Computed values

| formula | theory | remark | ΔE for moving the solute from its most stable bulk Rh site to the segregation site (negative = downhill) [eV] |
|---|---|---|---|
| diffusion of B along the Σ11 (113)[11̄0] symmetric tilt GB in fcc Rh | r2SCAN | this method missed its lab check | -0.84 |